Simulation summary

Compound & System & Method & Remark & Segregation energy from a substitutional site in bulk RhAl (negative if bound) (most stable site) [eV] \\
\hline
RhAl (CsCl prototype), Σ5 (310)[001] symmetric tilt GB, Si on Rh site & area per solute atom of 0.84 nm² & r²SCAN & not checked against measurements; the solute relaxes over 1 Å off that site & -2.60 \\